bimolecular surface reaction of RhCl(PF3)2 and BH2 adsorbates to Rh(PF3)2 and BH2Cl adsorbates on the (211) face of rhodium by optB88-vdW//rev-vdW-DF2 (remark: the same calculation in rev-vdW-DF2 missed its lab check; a bond is so stretched that an adsorbate may be little more than its pieces; the barrier may be far too high, as the path may not begin at the reactant's lowest pose; the path may not begin at the reactant's pose; no saddle, as the path falls straight to the products) → energy of the proposed path's top above the separately adsorbed reactants 0.72 eV
step MoO2I2* + Zn* → MoO2I* + ZnI* on Mo(110) with a preadsorbed Zn coverage of 14.3 nm⁻², A = 1.12 nm² by r2SCAN+rVV10//rev-vdW-DF2 (remark: the same calculation in rev-vdW-DF2 missed its lab check on clean surfaces' barriers; an adsorbed state may be short-lived; it may split as it lands; no saddle, as the path falls straight to the products) → energy of the proposed path's top above the separately adsorbed reactants 0.21 eV